First-principles data

With optB88-vdW, we obtain for monoclinic La4S2TeSeH4 in C2/m a theoretical band gap of 1.98 eV.

With vdW-DF-C09, we obtain for trigonal NiPtSi in P3m1 an electronic DOS in a window of about ±0.2 eV centered on the Fermi energy of 0.436 states/eV per atom.

Calculations on rhombohedral In4Si3GeO14 in R-3m with r2SCAN+D3(BJ)-ATM yield an E_f of -2.30 eV atom⁻¹.

Calculations on 2H-tungsten(IV) telluride (uniaxial [0001] strain of -1%) with DFT-HSE06 yield a theoretical minimum direct energy gap of 1.315 eV.

Calculations on monoclinic PtHf2S4Se2 in C2/m with rVV10 yield a CBM effective mass of 0.31 m0.

Calculations on rhombohedral TaCu3S3Se in R3m with PET-MAD-S 1.6 (machine-learned potential) yield a frequency of the lowest Γ-point optical mode (negative values denote imaginary frequencies) of 73.08 cm-1, an average κL at 300 K of 4.411 W m⁻¹ K⁻¹, a phonon thermal conductivity perpendicular to the c-axis at 300 K of 4.250 W m⁻¹ K⁻¹, a lattice thermal conductivity in the c direction at 300 K of 4.731 W m⁻¹ K⁻¹ and an isotopically pure lattice thermal conductivity κ_pure at 300 K, averaged over x, y and z of 4.441 W m⁻¹ K⁻¹.

With DFT (LDA), we obtain for AuNi5Sn2 in I4/mmm a volume of 13.1 Å³ per atom.

With DFT-r2SCAN, we obtain for cubic AlCo4Nb in F-43m an E_f of -0.08 eV atom⁻¹.